First-principles data

| Formula | Space group | Functional | Absorption of a small sphere in water (400 to 700 nm) [μm²/μm³] | Absorption of a small sphere in water (700 to 1350 nm) [μm²/μm³] |
|---|---|---|---|---|
| PdRh₂Ta | P4/mmm, no. 123 | DFT-r2SCAN | 6.5 | 3.1 |
| PdTiZn | P4/nmm, no. 129 | DFT-r2SCAN | 14 | 4.7 |
| NiY₂ | Pnma, no. 62 | DFT-r2SCAN | 17 | 6.6 |
| Au₄Ga₂Sc₃ | C2/m, no. 12 | DFT-r2SCAN | 18 | 6.6 |
| Cu₅Mn | Cmmm, no. 65 | DFT-r2SCAN | 19 | 4.5 |
| Al₁₂Re | Im3̄, no. 204 | DFT-r2SCAN | 7.3 | 2.2 |
| GaIrSc₂ | P4/mmm, no. 123 | DFT-r2SCAN | 15 | 4.8 |
| CHfNTi | R3m, no. 160 | DFT-r2SCAN | 16 | 15 |
| Y5Ir4Sn | P4/mmm | DFT-r2SCAN | 21 | 4.6 |
| Ag₂ZnZr₃ | P4/mmm, no. 123 | DFT-r2SCAN | 20 | 5.2 |
| C₂GeZnZr₄ | P6̄m2, no. 187 | DFT-r2SCAN | 16 | 7.1 |
| La₂RhSi | Amm2, no. 38 | DFT-r2SCAN | 17 | 5.4 |
| L12 Fe3Ga | Pm-3m | DFT-r2SCAN | 15 | 2.8 |
| In₄NiPtSr₂ | Amm2, no. 38 | DFT-r2SCAN | 18 | 6.5 |
| CeAg2Ge2 | I4/mmm | DFT-r2SCAN | 16 | 6.1 |
| CuInPtTi | F4̄3m, no. 216 | DFT-r2SCAN | 12 | 4.1 |
| Pt₄Zn | I4/m, no. 87 | DFT-r2SCAN | 11 | 3.0 |
| PdCuAl3 | Cmc21 | DFT-r2SCAN | 10 | 3.1 |
| B₄YZr | Immm, no. 71 | DFT-r2SCAN | 13 | 10 |
| BaSr3Ag | Pm-3m | DFT-r2SCAN | 55 | 9.6 |
| LaO₄Sc₂ | Fd3̄m, no. 227 | DFT-r2SCAN | 3.6 | 28 |
| MgRuCuGa | Pmmm | DFT-r2SCAN | 18 | 6.7 |
| BaIn₅Ni₂ | Immm, no. 71 | DFT-r2SCAN | 16 | 4.9 |
| AgAlAu₂Sr | I4̄m2, no. 119 | DFT-r2SCAN | 30 | 4.6 |
| Cu₅ScSn₂ | P4/mmm, no. 123 | DFT-r2SCAN | 15 | 4.1 |
| SrY5In6 | Immm | DFT-r2SCAN | 15 | 4.2 |
| Pd₄Te | P4̄2₁c, no. 114 | DFT-r2SCAN | 19 | 5.6 |
| Co₅Mn | Cmmm, no. 65 | DFT-r2SCAN | 13 | 6.2 |
| Ga₂Pt₈Sb | C2/m, no. 12 | DFT-r2SCAN | 16 | 4.8 |
| AuPdZn₄ | C2/m, no. 12 | DFT-r2SCAN | 22 | 2.7 |
| Ge₂IrPd | Pmc2₁, no. 26 | DFT-r2SCAN | 11 | 4.0 |
| B₃IrW₃ | Cmcm, no. 63 | DFT-r2SCAN | 12 | 3.4 |